Simulation summary

[PET-OMAD-S (machine-learned potential)] trigonal Bi8Se3S (P3m1): elastic constant C44 = 15.93 GPa, Poisson's ratio (Voigt–Reuss–Hill average) = 0.361, longitudinal sound velocity v_l (polycrystalline) = 2.674 km/s, transverse sound velocity v_t of the polycrystalline aggregate = 1.246 km/s, Debye characteristic temperature from elastic data = 134.8 K
[PET-OMat-S (machine-learned potential)] Fe2CoPt2 (I4mm): elastic constant C44 = 101.7 GPa
[GGA-PBE] trigonal Ge3SSe2 (P-3m1): elastic constant C44 = 62.06 GPa, Poisson's ratio (Voigt–Reuss–Hill average) = 0.194, longitudinal sound velocity v_l (polycrystalline) = 4.859 km/s, transverse sound velocity v_t of the polycrystalline aggregate = 2.996 km/s, Debye characteristic temperature from elastic data = 351.6 K
[PET-OMAD-S (machine-learned potential)] trigonal Ga3InN3As (P3m1): elastic constant C44 = 47.02 GPa, Poisson's ratio (Voigt–Reuss–Hill average) = 0.322, hardness (Vickers, empirical estimate) = 7.186 GPa, longitudinal sound velocity v_l (polycrystalline) = 5.427 km/s, transverse sound velocity v_t of the polycrystalline aggregate = 2.781 km/s, Debye characteristic temperature from elastic data = 377.1 K
[PET-MAD-S 1.6 (machine-learned potential)] PbGeSi14 (P-42m): elastic constant C44 = 60.26 GPa
[r²SCAN] simple cubic germanium: elastic constant C44 = 17.25 GPa, Poisson's ratio (Voigt–Reuss–Hill average) = 0.332, longitudinal sound velocity v_l (polycrystalline) = 4.400 km/s, transverse sound velocity v_t of the polycrystalline aggregate = 2.205 km/s, Debye characteristic temperature from elastic data = 275.4 K [experimental value: Ge (Fd-3m): longitudinal speed of sound 5400 m/s (low frequency), transverse speed of sound 3.1 km/s (293 K); Ge (diamond, Fd-3m): Debye temperature 370 K; Ge (phase not stated): Poisson's ratio 0.279 (73 to 420 K)]
[PET-MAD-S 1.6 (machine-learned potential)] NbTaB2 (P4/mmm): elastic constant C44 = 113.1 GPa, Poisson's ratio (Voigt–Reuss–Hill average) = 0.248, longitudinal sound velocity v_l (polycrystalline) = 6.602 km/s, transverse sound velocity v_t of the polycrystalline aggregate = 3.821 km/s, Debye characteristic temperature from elastic data = 547.1 K
[SevenNet-0 (machine-learned potential)] tetragonal InSi2TaO8 (I-4m2): elastic constant C44 = 66.65 GPa, Poisson's ratio (Voigt–Reuss–Hill average) = 0.331, longitudinal sound velocity v_l (polycrystalline) = 7.308 km/s, transverse sound velocity v_t of the polycrystalline aggregate = 3.674 km/s, Debye characteristic temperature from elastic data = 552.5 K